Simulation summary

GGA-PBEsol run on ZnNi (space group R-3m, no. 166), started as CuPt type finished: density of states within about 0.2 eV of the Fermi level = 0.769 states/eV per atom, mean Fermi velocity = 4.151 10⁵ m/s
TPSS run on NbPbO3 (space group Pm-3m, no. 221) finished: density of states within about 0.2 eV of the Fermi level = 0.401 states/eV per atom
rSCAN run on ordered Ta0.75Nb0.25Al (space group I4/mmm, no. 139) finished: density of states within about 0.2 eV of the Fermi level = 0.387 states/eV per atom
GGA-PBEsol run on ordered Ta0.5Nb0.5C (space group R-3m, no. 166), on the lattice of TaMoC2 finished: density of states within about 0.2 eV of the Fermi level = 0.322 states/eV per atom, mean Fermi velocity = 7.773 10⁵ m/s